compound, symmetry, system, method, remark, "equilibrium activation energy for diffusion by the Mo vacancy mechanism, relative to its most stable site (Mo-rich limit) [eV]", "equilibrium activation energy for diffusion by the Mo vacancy mechanism, relative to its most stable site (P-rich limit) [eV]"
MoP, P-6m2, "dissolved V, rich limits set by the pure elements or spontaneous vacancies, ignoring other compounds", RPBE on r2SCAN geometries, the same calculation in r2SCAN missed its lab check, 5.88, 4.63